NH2 adsorbed on Mo(110) precovered with 1.1 PhEt per nm², 1.75 nm² cell, PhEt: ethylbenzene; rev-vdW-DF2; shortest N–Mo bond length between adsorbate and surface 2.17 Å; N–H bond length in the adsorbate 1.02 Å